First-principles data

| Formula | Symmetry | Functional | Reflectance at 450 nm [%] | Reflectance at 550 nm [%] | Reflectance at 633 nm [%] | Reflectance at 650 nm [%] |
|---|---|---|---|---|---|---|
| BaSr2Ag2 | P21/m | r²SCAN | 50 | 61 | 64 | 64 |